First-principles data

formula & space group & case & theory & result \\
\hline
Ga$_3$InAl$_2$PAs$_5$ & No. 146 & - & LDA & harmonic mean of the directional hole effective masses 0.144 mₑ \\
Cd8Te3Se4S & Cm & - & HSE06 & effective mass of electrons 0.11 mₑ \\
Sn$_2$GeSSe$_5$ & No. 156 & aluminum dopant on a tin site (site 1 of 2), site fraction 1/8 & r2SCAN+D3(BJ) & a 3.692 Å; c 18.57 Å; average distance from the dopant site to its 6 nearest neighbors 2.572 Å; relative variation of the volume per atom -1.426 % \\
Al$_2$GaInB$_2$Sb$_6$ & No. 5 & - & PBEsol & formation energy per atom 0.22 eV per atom \\
scandium zinc indium oxide ScZn$_3$InO$_6$ & No. 160 & neutral oxygen vacancy defect (site 4 of 6), 33-atom simulation cell & r²SCAN & calculated max. energy gap near E$_F$ 0.679 eV; calculated ε(lowest unoccupied) − ε(highest occupied) 0.359 eV \\
lanthanum indium scandium oxide LaIn$_2$ScO$_6$ & No. 1 & - & HSE06 & formation energy per atom -2.61 eV per atom \\
(010) Zn$_2$Ba$_2$PAsO surface & No. 8 & 6.1 Å thick & HSE06 & electron affinity (EA) 2.64 eV \\
MgBi2O6 & P42/mnm & Co substituting for Bi, 1 in 8 & PBEsol & energy of substitution 1.99 eV \\
Sc4PdZnGa2 & - & slab cut parallel to the (11-20) plane, around 9 Å thick, {110} surface in the parent cubic setting, substitutional In on the outermost Ga sites & PBEsol & electron work function 3.82 eV \\
(110) intermetallic ZrIr$_2$Zn surface & No. 225 & 6.6 Å thick & HSE12+SOC & electron work function 4.47 eV \\
(010) intermetallic La$_2$NiSn$_4$ surface & No. 38 & 11.3 Å thick & HSE06 & density of states within about 0.2 eV of the Fermi energy 0.605 states/eV per atom \\
cesium tin mercury bromide Cs$_2$SnHgBr$_6$ & No. 148 & (11$\bar{2}$0) surface plane, 12.0 Å thick & PBEsol & surface energy σ 0.10 J/m^2 \\